Calculations on 3R-AgO2Sc with mBJ yield a calculated Eg^dir of 3.788 eV. With hybrid DFT (HSE06), we obtain for Br5Cs2OTa (I4mm) (at 1.5 GPa) a calculated Eg^dir of 3.040 eV. With HSE06+D3, we obtain for AsS2 (C2/m) (on the lattice of SbS2) a calculated Eg^dir of 1.959 eV. With PBEsol+D3(BJ), we obtain for the magnesium zinc cadmium oxide Mg4ZnCdO6 (C2) (+1% uniaxial strain along [010]) a calculated Eg^dir of 2.306 eV. With mBEEF, we obtain for the tin aluminum tantalum oxide Sn2AlTaO6 (R-3) (on the lattice of Ge2AlTaO6) a calculated Eg^dir of 2.283 eV. Calculations on Cs2AlGaC4O12 (P-1) with DFT (r2SCAN) yield a calculated Eg^dir of 4.828 eV. Calculations on Hf4ZrS8Te2 (C2/m) with HSE06+D3(BJ) yield a calculated Eg^dir of 0.548 eV. With hybrid DFT (HSE06), we obtain for the cesium silver phosphide CsAg2P (I41/amd) (on the lattice of CsAu2P) a calculated Eg^dir of 1.988 eV. With hybrid DFT (HSE06), we obtain for Hg2Pb3SnS6 (P3m1) a calculated Eg^dir of 0.816 eV. With hybrid DFT (HSE06), we obtain for the barium aluminum hafnium oxide BaAl2HfO6 (R-3) a calculated Eg^dir of 5.671 eV. With hybrid DFT (HSE06), we obtain for AlGa6PSb6 (Imm2) a calculated Eg^dir of 0.928 eV and a hole effective mass mh* harmonically averaged over directions of 0.201 m_e. Calculations on C4H9NO2Te (P-1) with HSE06+D3 yield a calculated Eg^dir of 3.982 eV. Calculations on Ba2O6SbTl (Fm-3m) (-3% biaxial strain in the (001) plane) with DFT (PBEsol) yield a calculated Eg^dir of 0.168 eV. With HSE06+D3, we obtain for CH4N2Se (P-421m) (+1% biaxial strain in the (001) plane) a calculated Eg^dir of 4.730 eV and a hole effective mass mh* harmonically averaged over directions of 2.295 m_e. Calculations on BN8ScY6 (P2/m) with r²SCAN0 yield a calculated Eg^dir of 2.279 eV. With HSE12s, we obtain for SiS2 (P6322) a calculated Eg^dir of 2.866 eV.